Simulation summary

Compound & Symmetry & System & Theory & Remark & Result \\
\hline
Ni$_{2}$B (101) (I4/mcm)/CaZn$_{2}$As$_{2}$ (10$\bar{1}$1) (P$\bar{3}$m1) interface & - & - & r2SCAN+rVV10 & - & minimum interfacial distance 2.31 Å; interface dipole barrier 1.05 eV \\
Ca2BiScO6 & P21/c & partner: Ag(111) & r²SCAN & - & adhesion work on the Ag(111) surface (r2SCAN meta-GGA) 0.22 J/m²; ratio of work of adhesion to work of cohesion for the interface with Ag(111) (DFT-r2SCAN) 0.12 \\
Na on BeTe (110) & - & - & r²SCAN & - & γ$_{int}$ -2.01 J/m² \\
PtCoO$_{2}$ (01$\bar{1}$2) (R$\bar{3}$m)/MgCl$_{2}$ (0001) (P$\bar{3}$m1) interface & - & - & r2SCAN+rVV10 & - & minimum interfacial distance 3.09 Å; interface dipole barrier 0.530 eV \\
TiSi$_{2}$ (001) (Cmcm)/BAs (100) (F$\bar{4}$3m), lattice match 2 & - & - & r2SCAN+rVV10 with HSE06 band edges & this method failed a lab check: a barrier's change between two metals on one substrate & n-type Schottky barrier 1.30 eV; p-type Schottky barrier 0.453 eV \\
SiGe (Ge content 28.125%)/Ge, (001) orientation, at the in-plane lattice constant of Si$_{0.625}$Ge$_{0.375}$ & - & - & HSE06 + SOC & - & CBO (second layer relative to the first layer) 0.402 eV; VBO (first layer relative to the second layer) -0.712 eV; theoretical energy gap of the first layer 0.959 eV; theoretical energy gap of the second layer 0.649 eV \\
ZnSnAs$_{2}$ (101) (I$\bar{4}$2d)/Te (10$\bar{1}$0) (P3$_{1}$21) interface & - & - & r2SCAN+rVV10 & - & work of separation per unit area 0.470 J/m²; minimum interfacial distance 2.57 Å; interface dipole barrier 0.527 eV \\
KI (110) (Fm$\bar{3}$m)/RbDyO$_{2}$ (10$\bar{1}$4) (R$\bar{3}$m) interface, lattice match 2 & - & - & r2SCAN+rVV10 & - & work of separation per unit area 0.294 J/m²; minimum interfacial distance 2.72 Å; interface dipole barrier 0.625 eV \\
YSb (100) (Fm$\bar{3}$m)/GaSb (100) (F$\bar{4}$3m) interface & - & - & r2SCAN+rVV10 & - & minimum interfacial distance 2.91 Å; interface dipole barrier -0.440 eV \\
CaSnO$_{3}$ (01$\bar{1}$2) (R$\bar{3}$) covered by SrSnO$_{3}$ (010) (Pnma) & - & - & r2SCAN+rVV10 with HSE06 band edges & - & VBO (film relative to the substrate) 0.447 eV; CBO (film relative to the substrate) -0.782 eV \\
Fm-3m NaBr(100) on Pnma Sb2Se3(101), fit 2 & - & - & r2SCAN+rVV10 with HSE06 band edges & - & VBO (film relative to the substrate) -1.09 eV; CBO (film relative to the substrate) 2.91 eV \\
Pnma LaScO3(111) on P4mm BaTiO3(210), fit 3 & - & - & r2SCAN+rVV10 with HSE06 band edges & - & VBO (film relative to the substrate) -0.0655 eV; CBO (film relative to the substrate) 2.49 eV \\
Ga$_{2}$AsP (112) (P$\bar{4}$m2) [zincblende (110)] covered by CaZrO$_{3}$ (100) (Pnma) & - & - & r2SCAN+rVV10 with HSE06 band edges & - & VBO (film relative to the substrate) -3.29 eV; CBO (film relative to the substrate) 0.586 eV \\
CaTiO$_{3}$ (010) (Pnma)/SrZnF$_{4}$ (001) (I4$_{1}$/a) interface & - & - & r2SCAN+rVV10 & - & work of separation per unit area 1.55 J/m²; minimum interfacial distance 1.96 Å; interface dipole barrier -1.29 eV \\
CoSi$_{2}$ (111) (Fm$\bar{3}$m)/DyH$_{2}$ (111) (Fm$\bar{3}$m) interface & - & - & r2SCAN+rVV10 & - & work of separation per unit area 2.88 J/m²; minimum interfacial distance 2.91 Å; work function of the film minus that of the substrate 2.22 eV \\
Rh (111)/1L MoS$_{2}$ & - & - & r2SCAN+rVV10 & - & unrelaxed work of adhesion 1.53 J/m²; interfacial spacing 2.22 Å; contact work function 5.27 eV; shift of the vacuum level caused by the 2D overlayer -0.238 eV \\